crystal; space group; theory; electrical resistivity at 300 K [μΩ cm]
Ti4In2CO; P-3m1; DFT (r2SCAN); 61